DFT results

r2SCAN+rVV10 gives chlorine incorporated on the selenium sublattice (Cl(Se)) (site 3 of 3) in trigonal PtTaSSe3 [P3m1, trigonal] (substituted fraction x = 1/12) a density of electronic states g(E) within roughly 0.4 eV on either side of the Fermi level of 0.413 states/eV per atom.
HSE06 hybrid DFT gives a neutral vacant lutetium site (Va(Lu)) (site 2 of 2) in rhombohedral ScLu2YO6 [R3, rhombohedral] (30-atom cell, chemical potentials of the pure elements) (remark: doubtful: it includes the strain energy of another functional's geometry) a formation energy E_f of 14.97 eV.
r2SCAN meta-GGA predicts that the (001) surface of AuAg [Pmma] (15.0 Å film) has a surface energy γ of 0.91 J/m2.
r2SCAN+rVV10 predicts that orthorhombic NiPt2Cs2Se4 [Fmmm, orthorhombic] has a volume per atom of 27.9 Å³ per atom.
DFT (PBEsol) gives monoclinic Ni6Pt2CoFe3 [Pm, monoclinic] a heat of formation of -0.09 eV atom⁻¹.
r2SCAN meta-GGA predicts that a neutral Sb vacancy (site 2 of 3) in In4Ga2As3Sb3 [P3m1] (36-atom cell) (remark: doubtful) has a total spin moment per cell of 0.340 μ_B and a maximum local spin moment of 0.031 μ_B.
HSE06 hybrid DFT gives the (100) orthorhombic SnNiCuAg surface [Ama2, orthorhombic] (film thickness 8.7 Å) (remark: doubtful: it includes the strain energy of another functional's geometry) a surface energy γ of 0.97 J/m2.
OFR2 gives molybdenum incorporated on the ruthenium sublattice (Mo(Ru)) in tetragonal IrRuSrSi2 [I-4m2, tetragonal] (substituted fraction x = 1/5) (remark: doubtful: it includes the strain energy of another functional's geometry) a substitution energy E_sub of 1.48 eV.
r2SCAN+D3(BJ) gives La substituting for Y in Y3In3ZrTe8 [R-3m] (1 in 6) a theoretical HOMO-LUMO gap of 0.000 eV.
r2SCAN+SOC gives the (11-20) surface of Sc4GaAlN2 [P-6m2] (4.8 Å film) (remark: doubtful: it includes the strain energy of another functional's geometry) a surface energy γ of 1.63 J/m2.
r2SCAN meta-GGA gives the (100) monoclinic Cu2Y2O5 surface [C2/m, monoclinic] (film thickness 5.7 Å) a mean nearest-neighbour distance of 1.976 Å, a slab thickness between the outermost nuclei of 4.230 Å and a shortest interatomic distance of 1.882 Å.
MACE-MPA-0 (machine-learned potential) predicts that the (100) tetragonal In4RhIr3 surface [I4/mmm, tetragonal] (film thickness 6.9 Å) has a surface energy γ of 1.15 J/m2.